## Ti3CrC in Pm-3m
r²SCAN results
cell volume per atom: 14.8 Å³ per atom

## BiLaO4Zn in No. 15
r2SCAN+rVV10 results
ΔH_f: -2.23 eV atom⁻¹